Computed values

With LAK on r²SCAN geometries, we obtain for an O atom (bonded to 4 In; 3.41 Å from the defect) at an O vacancy (charge +2; the missing O was bonded to 3 In; nearest metals In at 2.2 Å, In at 2.4 Å, In at 2.6 Å, In at 3.0 Å and In at 3.4 Å) in In2O3 in the amorphous state (remark: such values missed their lab check; a learned potential made the glass) a ¹⁷O C_Q of -2.42 MHz.
Calculations on zinc incorporated on the titanium sublattice in anatase titania (N↑ − N↓ equivalent to 1 μB at q = -1 and 0 μB at q = -2) with r²SCAN (remark: one charge is never the lowest (negative U); such energies were too low in their lab check) yield a vertical emission energy for radiative electron capture at charge state -1 of 0.96 eV.
Calculations on an ordered monolayer of the phosphonic acid C8H19O3P (R-PO(OH)2 → RPO3H* + H*, R = octyl, H* on a surface anion) on bare tetragonal SrTiO3(001), TiO2-ended (3.3 molecules per nm², 1 per cell) with r²SCAN+rVV10 on rev-vdW-DF2 geometries (remark: not checked against measurements) yield an energy change per molecule on reaction of the gas with the uncoated surface (negative if energy is released) of -4.02 eV.
Calculations on Ge on C's site next to N on C's site in C (Fd-3m) (charge 0, Cs symmetry) with RPBE at r²SCAN's lattice yield a mean N–C distance (defect N to 2 C neighbours) of 1.430 Å.
With PBEsol (partly with r²SCAN force constants) + T-matrix and Boltzmann transport, we obtain for interstitial Mg in alpha-Ga2O3 (R-3c) (charge +2, no free-carrier scattering, 1e20 defects/cm³) (remark: the same calculation in r2SCAN missed its lab check on dopants that give free carriers; the defect's scattering is probably a little low) a lattice thermal conductivity perpendicular to the c axis at room temperature of 12.2 W m⁻¹ K⁻¹ and a phonon thermal conductivity parallel to the c-axis at room temperature of 12.8 W m⁻¹ K⁻¹.
With HSE06 on r²SCAN+rVV10 geometries, we obtain for polar orthorhombic (Pca21) ZrO2 with Sc on 6.25% of the cation sites and H on 3.12% of the anion sites (cell relaxed to zero stress, single Zr30Sc2O62H2 SQS, all units switched together via the tetragonal structure) (remark: not checked against measurements) a ferroelectric switching barrier of 39.9 meV per formula unit.
With HSE06 on r²SCAN geometries, we obtain for a Zn atom (bonded to 4 O; 3.47 Å from the defect) at an O vacancy holding one H (charge -1; as H on metal; the missing O was bonded to 1 Ga and 3 Zn; nearest metals Ga at 1.8 Å, Zn at 2.1 Å, Zn at 2.2 Å, Zn at 2.8 Å and Zn at 3.2 Å) in non-crystalline Ga-Zn oxide of metal composition Ga:Zn = 1:2 (remark: such values missed their lab check; a learned potential made the glass; metals trap two of the electrons, and in HSE06 such forms are almost never as stable as charge +1) a ⁶⁷Zn quadrupole coupling constant (C_Q) of 34.4 MHz.
With r²SCAN + one-dimensional multiphonon theory with HSE06 coupling, we obtain for the carbon–sulfur complex (C_Ge–S_Ge) in diamond-cubic germanium (N↑ − N↓ equivalent to 1 μB at q = +1 and 0 μB at q = 0) (remark: from an extrapolated curve; such values missed their lab check badly, and real capture can be far faster) a direct multiphonon hole capture cross-section at room temperature, charge state 0 of 2e-14 cm².
With r²SCAN on HSE06 geometries, we obtain for the aluminum–oxygen complex (Al_Si–O_N) in disilicon dinitride oxide (Cmc2_1, orthorhombic) (charge +1, spin 1/2, about C1 symmetry, nucleus: Al with 2 O at 1.67 to 1.85 Å and 2 N at 1.78 to 1.90 Å, part of the defect, 1.9 Å from the atom with the most spin) an e²qQ/h of ²⁷Al of -13.6 MHz and a site spin magnetisation (Voronoi-cell integration) of -0.007 electrons.
With optB86b-vdW, we obtain for the 2D heterojunction of monolayer SnS2 and polar α-In2Se3-structured monolayer Al2Se3 (1×1 SnS2 on the octahedral side of a 1×1 polar layer, the latter strained to match with its dipole pointing away from the interface) (remark: not checked against measurements) a valence band maximum with respect to the top-surface vacuum level of -6.474 eV and a CBM energy referenced to the top-surface vacuum level of -5.394 eV.
Calculations on an O atom (bonded to 2 In and 1 Ga; 2.61 Å from the defect) at an O vacancy (charge +2; the missing O was bonded to 2 Ga and 1 Zn; nearest metals Ga at 2.0 Å, Zn at 2.2 Å, Ga at 2.2 Å, Ga at 2.9 Å and Ga at 2.9 Å) in amorphous In-Ga-Zn oxide (In:Ga:Zn = 1:3:2) with HSE06 on r²SCAN geometries (remark: such values missed their lab check; a learned potential made the glass) yield a ¹⁷O C_Q of 5.19 MHz.
With transition-state theory on rev-vdW-DF2, we obtain for a single sodium adatom on a bare GaN(10-10) surface (remark: the same calculation in r2SCAN+rVV10 missed its lab check on barriers; the prefactor is assumed, and may be tenfold off; only a scale, as the barrier is under 3 kT) a single-path hopping rate in the most favorable direction at 250 °C of 8.7e+11 s⁻¹ and a single-path hopping rate in the most favorable direction at 400 °C of 2e+12 s⁻¹.
Calculations on cadmium(II) telluride (F-43m, cubic) (shear plane (110), shear direction [001], remaining stresses zero) with r²SCAN (remark: past the peak, where the crystal may have given way) yield a shear force per unit deformed area at 25.8% shear strain of 1.20 GPa.
Calculations on Al(EtCp)I adsorbed on Al-terminated Ni2Al3(10-11) with rev-vdW-DF2 (remark: some starts fell apart, so it may be short-lived) yield a shortest bond from adsorbate Al to surface Al of 2.64 Å, a d(C_ads–Al_surf), shortest of 2.07 Å, a d(I_ads–Al_surf), shortest of 2.80 Å, a largest C-C bond length inside the adsorbate of 1.55 Å, a d(Al–C) in the adsorbate of 1.98 Å and a d(Al–I) in the adsorbate of 2.83 Å.
With transition-state theory on r²SCAN+rVV10, we obtain for a single Ni adatom at an A step (with a square microfacet) of Au(111) (remark: this method missed its lab check on barriers) a jump rate per path parallel to the step at its foot, 25 °C of 170 s⁻¹, a jump rate per path parallel to the step at its foot, 100 °C of 22000 s⁻¹, a jump rate per path parallel to the step at its foot, 250 °C of 5.4e+06 s⁻¹ and a jump rate per path parallel to the step at its foot, 400 °C of 1.2e+08 s⁻¹.
With HSE06, we obtain for Re on Si's site in ZrSiO4 (I41/amd) (with the pure elements as reservoirs) (remark: an unsure finite-size correction; a hybrid suits this metal reservoir poorly; not checked against measurements) a charge-state -5 formation energy (E_F at the VB maximum) of 35.65 eV.
With ωB97M-V/SMD//B3LYP-D4 with 12 explicit outer waters plus a DLPNO-CCSD(T) correction found without them, we obtain for the reaction [Ag(CH2N5)(H2O)] + CH2N5⁻ ⇌ [Ag(CH2N5)2]⁻ + H2O in aqueous solution (ligand, in any protonation state: 5-aminotetrazolate) (remark: the same calculation in ωB97M-V/SMD missed its lab check; the method's mean absolute error on like measurements is 2.3 log units) a log10 of the association constant at 25 °C of 5.7.
Calculations on the reaction F(g) → F(surface) on silicon (111) surface, fully fluorine-terminated with one F per top Si atom, after adsorbing 6.9 F per nm² (in-plane supercell area: 1.15 nm2) with RPBE//r²SCAN+rVV10 (remark: r2SCAN+rVV10 missed its lab check on metals; a rebuilt layer, which a real surface needn't reach) yield a cumulative average reaction energy up to this coverage, starting from zero of -4.41 eV.
With RPBE//rev-vdW-DF2, we obtain for SiI2 bound to the Si-terminated (210) face of HfSi (unit cell with b < c < a) (remark: the same calculation in rev-vdW-DF2 missed its lab check on binding energies) an adsorption free energy in the harmonic approximation at 200 °C and 10 Pa of -0.81 eV, an adsorption free energy in the harmonic approximation at 300 °C and 10 Pa of -0.54 eV and an adsorption free energy in the harmonic approximation at 400 °C and 10 Pa of -0.28 eV.
With r²SCAN, we obtain for the 12 O atoms (those within 4 Å of the defect) at an O vacancy (charge +2; the missing O was bonded to 2 In and 1 Zn; nearest metals Zn at 2.1 Å, In at 2.4 Å, In at 2.8 Å, Zn at 3.1 Å and Zn at 3.1 Å) in amorphous mixed oxide of indium, gallium and zinc in the atomic proportions 2:1:3 (remark: not checked against measurements; a learned potential made the glass; includes a lasting rearrangement of the glass; without the cell's charged background, about 0.2 eV higher per unit of positive charge) a mean O 1s binding energy shift in the initial-state approximation, relative to the same atoms without the defect of 0.17 eV.
With DD-RSH-CAM, we obtain for Nb on Al's site in In3AlAs4 (P-43m) (an ordered alloy) a spectral width of the emission at room temperature (e⁻ capture, initial q = +1) of 0.19 eV.
Calculations on a Ga atom (bonded to 5 O at 1.84 to 2.05 Å) in amorphous In-Ga oxide (In:Ga = 1:5) (defect-free, quenched sample 3) with HSE06 on r²SCAN geometries (remark: such values missed their lab check; a learned potential made the glass) yield a ⁷¹Ga C_Q of -20.2 MHz.
Calculations on the SiH2I2* → SiH2I* + I* step on Si-terminated Mo3Si(110) at a PF3 precoverage of 3.7 nm⁻² (periodic surface cell of 1.35 square nanometres) with RPBE//rev-vdW-DF2 (remark: the layer rearranges into a higher form than its reference, and a lower one may exist; only an estimate, as no saddle converged) yield a transition-state energy relative to the separately adsorbed products of 1.00 eV, an E_a,app (from the gas-phase reactant) of 1.11 eV and a TS energy shift, covered minus clean surface, gas-referenced of 1.83 eV.
With detailed balance with unit sticking on r²SCAN+rVV10//rev-vdW-DF2, we obtain for Ir(C2H4)2Cp adsorbed on Si-terminated IrSi(011) (axes b < a < c) (remark: the same calculation in rev-vdW-DF2 missed its lab check on binding energies) a log10 k_des(200 °C) in s⁻¹ of -3.4, a log10 k_des(300 °C) in s⁻¹ of 0.6 and a log10 k_des(400 °C) in s⁻¹ of 3.4.
Calculations on C_Si + H near the 4H-SiC/SiO2 interface (polar faces) (distance from interface 2 1.4 Å, within 4H-SiC, (000-1) C-face in contact with SiO2) with HSE06 (remark: one site in one model) yield an integrated spin density in charge state +1 of 0.00 Bohr magnetons.
With LAK on r²SCAN geometries, we obtain for ZnSe (F-43m) with I on 1.56% of the Se sites (3.4×10²⁰ cm⁻³) (periodic array of neutral dopants, at the undoped r2SCAN lattice, no spin-orbit coupling) (remark: not checked against measurements) a Fermi level relative to the conduction band minimum of the undoped host at the same electron concentration with a jellium background of 0.803 eV.
Calculations on an ordered alloy with Bi substituting for 1 of 8 P atoms in indium(III) phosphide (F-43m, cubic) (In8P7Bi (F-43m), uncharged cell, pure shear stress on (111) along [11-2], other stresses zero) with PBEsol yield a shear force per unit deformed area at 19.2% shear strain of 2.75 GPa, a shear force per unit deformed area at 21% shear strain of 2.74 GPa and a shear force per unit deformed area at 24.5% shear strain of 2.64 GPa.
With LAK on r²SCAN geometries, we obtain for Si-substituted cubic BN (F-43m) ([Si] = 2.7×10²¹ cm⁻³, 3.12% of B sites) (periodic neutral impurities, r2SCAN lattice of the undoped host, spin-orbit coupling neglected) (remark: not checked against measurements) a Fermi level relative to the conduction band minimum of the undoped host at the same electron concentration with a jellium background of 0.725 eV.
Calculations on an O atom (bonded to 3 In; to 4 In without the defect; 3.64 Å from the defect) at an O vacancy (charge 0; the missing O was bonded to 3 In; nearest metals In at 1.5 Å, In at 2.2 Å, In at 2.6 Å, In at 3.5 Å and Zn at 3.5 Å) in amorphous mixed oxide of indium, gallium and zinc in the atomic proportions 5:1:6 with LAK on r²SCAN geometries (remark: such values missed their lab check; a learned potential made the glass; includes a lasting rearrangement of the glass) yield a ¹⁷O C_Q of 4.68 MHz.
Calculations on an O atom (bonded to 1 Ga and 2 Zn; 3.73 Å from the defect) at interstitial H (charge -1; as a hydroxyl; nearest metals Zn at 2.4 Å, Ga at 2.5 Å, Ga at 2.6 Å, Zn at 2.6 Å and Ga at 2.9 Å) in non-crystalline Ga-Zn oxide of metal composition Ga:Zn = 1:1 with r²SCAN (remark: not checked against measurements; a learned potential made the glass; metals trap two of the electrons; without the cell's charged background, about 0.2 eV higher per unit of positive charge; with the core hole its sign may differ) yield an initial-state ΔBE(O 1s) vs. the O mean in the defect-free film of -0.31 eV and an initial-state ΔBE(O 1s) vs. the same atom without the defect of 0.06 eV.
With ωB97M-V/SMD//B3LYP-D4, we obtain for TS1 of Ti-O bond cleavage in the TiO2 cluster model Ti(OH)2F-OTi(OH)3 by H2O2 in water, with the O-O bond of H2O2 retained (3 further explicit waters, etchant at 1 mol/L, a path on which the metal first binds the new group; at this point: Ti-O forms and H transfer) a Ti-O WBO (bond to leaving group) of 0.82, a partial charge on the central Ti from IAO population analysis of 1.51 e, an IAO charge on the leaving O of -0.71 e and a Wiberg index of the developing Ti···O bond of 0.28.
With ωB97M-V//ωB97X-D3(BJ), we obtain for the gas-phase dissociation Ni(OH)(dmap)⁻ → Ni(OH) + dmap⁻ (dmap: 1-dimethylamino-2-propoxo) (remark: not checked against measurements) an E_diss at 0 K of 3.23 eV.